compound; space group; method; average DOS within approximately ±0.2 eV of the Fermi level [states/eV per atom]
scandium oxide Sc3O; R-3c, No. 167; HSE06 hybrid DFT; 0.736